Zr6Rh7Al16 (space group Fm-3m) was studied in r2SCAN (remark: the magnetic order is undecided), where its net spin moment equals 0.00 Bohr magnetons per atom.

Within r2SCAN, K3In2Te4 (space group P-1) is found to have a net spin moment of 0.00 Bohr magnetons per atom.

Within HSE06, Sr2YSbO6 (space group P2_1/c) is found to have a net spin moment of 0.00 Bohr magnetons per atom.

Within r2SCAN, La2Ir3Al (space group R-3m) is found to have a net spin moment of 0.00 Bohr magnetons per atom.

C40 vanadium digermanide (space group P6_422) was studied in r2SCAN, where its net spin moment equals 0.14 Bohr magnetons per atom.

Y3Sc2Sb3 (space group P6_3/mcm) was studied in r2SCAN, where its net spin moment equals 0.20 Bohr magnetons per atom.

CdIn2GeN4 (space group I-42m) was studied in HSE06+D3, where its net spin moment equals 0.00 Bohr magnetons per atom.

LaPdO3 (space group Pnma) was studied in r²SCANh, where its net spin moment equals 0.15 Bohr magnetons per atom.

Within r2SCAN, MgScAlO4 (space group P21/m) is found to have a net spin moment of 0.00 Bohr magnetons per atom.

Within r²SCAN+rVV10, SrAg6Ga2 (space group P4/mmm) is found to have a net spin moment of 0.00 Bohr magnetons per atom.

Within HSE06, Er2Hf2O7 (space group Fd-3m) (remark: 4f moments left out) is found to have a net spin moment of 0.00 Bohr magnetons per atom.

Within r2SCAN, MgGa2SnAs4 (space group I-4) is found to have a net spin moment of 0.00 Bohr magnetons per atom.

Cs10BiAsS8Cl4 (space group Imm2) was studied in HSEsol, where its net spin moment equals 0.00 Bohr magnetons per atom.

Within r2SCAN, Ta2WGa2 (space group P4/mbm) is found to have a net spin moment of 0.00 Bohr magnetons per atom.

MgSn7Nb8O28 (space group C2) was studied in r²SCANh, where its net spin moment equals 0.00 Bohr magnetons per atom.

Within r²SCAN+rVV10, bismuth(III) telluride (space group P2_1/m) is found to have a net spin moment of 0.00 Bohr magnetons per atom.

Ga7AlO12 (space group P-1) was studied in r2SCAN, where its net spin moment equals 0.00 Bohr magnetons per atom.

SrBiO2Cl (space group Cmcm) was studied in r²SCAN+rVV10, where its net spin moment equals 0.00 Bohr magnetons per atom.

Within r2SCAN, Rh2SnGe (space group P2_1/c) is found to have a net spin moment of 0.00 Bohr magnetons per atom.

Within PBEsol, Ca3Al2As4 (space group C2/c) is found to have a net spin moment of 0.00 Bohr magnetons per atom.

Within r²SCAN+rVV10, TiZn4 (space group Imma) is found to have a net spin moment of 0.00 Bohr magnetons per atom.

SrZnSnSe4 (space group Fdd2) was studied in r²SCAN+rVV10, where its net spin moment equals 0.00 Bohr magnetons per atom.

Within r2SCAN, ZrTi2O6 (space group P4_2/mnm) is found to have a net spin moment of 0.00 Bohr magnetons per atom.

Mo31SbO48 (space group R3) was studied in r²SCAN+U, where its net spin moment equals 0.04 Bohr magnetons per atom.